Calculated properties

Boltzmann equation in r2SCAN+rVV10 gives CaGd₂Te₄ in P2/m, monoclinic (remark: without scattering by spins) a ratio of the best direction's lattice thermal conductivity to the worst's at 300 K by the Boltzmann equation in r2SCAN of 2.07, a lattice thermal conductivity in its worst direction at 300 K by the Boltzmann equation in r2SCAN of 1.95 W/(m K) and a mean lattice thermal conductivity in r2SCAN with dispersion forces at 300 K of 3.09 W/(m K).
Experiment gives ScTe (hexagonal, P63/mmc) a density of 5.65 g/cm³ (298 K). DFT-r2SCAN predicts that scandium monotelluride in Fm-3m, cubic has a density of 5.62 g/cm³, an energy above competing phases of 78 meV/atom, a cohesive energy of 4.41 eV/atom and a states at Fermi level of 0.75 per eV per atom.
DFT-HSE06 predicts that Hf3ZrO8 in I-42m has a formation energy of -3.58 eV per atom.
DFT-r2SCAN predicts that La2SnO in P4/nmm has a free path beyond which half of the heat is carried at 300 K by the Boltzmann equation in r2SCAN of 29.2 nm and a share of the heat-carrying phonons' scattering that is by four-phonon collisions at 300 K by the Boltzmann equation in r2SCAN of 12.9 %.